DFT results

Task: estimate the DFT (r2SCAN) result for a (10-14) slab of NOZr3 (R-3).
Answer: work function 2.86 eV

Q: What does DFT (r2SCAN) give for the (001) surface of Li3Ni4Cu (Pmna)?
A: The work function is 2.36 eV.

Task: estimate the DFT (r2SCAN) result for a (10-1) slab of Hf5N6Y (C2/m).
Answer: work function 1.91 eV

Task: estimate the DFT (r2SCAN) result for a (11-20) slab of Al3Co2 (P-3m1).
Answer: work function 4.55 eV

Q: What does DFT (r2SCAN) give for the (001) surface of LaCuGe2 (Cmcm)?
A: The work function is 3.73 eV.

Q: What does DFT (r2SCAN) give for the (111) surface of Ag3Au2Sn (Fddd)?
A: The work function is 4.43 eV.

Task: estimate the DFT-PBEsol result for a (010) slab of Sc4Zn (C2/m).
Answer: work function 3.24 eV

Q: What does r2SCAN+rVV10 give for a (131) slab of Bi2Pr3Te (C2/c)?
A: The work function is 3.36 eV.

Task: estimate the DFT (r2SCAN) result for a (201) slab of BNd2Pd4Rh2 (P4/mmm).
Answer: work function 3.81 eV

Task: estimate the r2SCAN+rVV10 result for the (110) surface of SrMgIn2 (Cmcm).
Answer: work function 2.64 eV

Task: estimate the DFT (r2SCAN) result for a (021) slab of CV3 (Cmcm).
Answer: work function 4.34 eV

Q: What does DFT (r2SCAN) give for a (103) slab of ReTiW2 (Immm)?
A: The work function is 3.86 eV.

Q: What does DFT (r2SCAN) give for the (100) surface of InMo4O6 (P4/mbm)?
A: The work function is 5.34 eV.

Task: estimate the DFT (r2SCAN) result for a (10-1) slab of GaLa4Te3 (P2/c).
Answer: work function 3.04 eV

Q: What does DFT (r2SCAN) give for a (010) slab of Ca3IrSi3 (Cmcm)?
A: The work function is 2.10 eV.

Q: What does DFT (r2SCAN) give for a (001) slab of FeB-type HfSi?
A: The work function is 3.74 eV.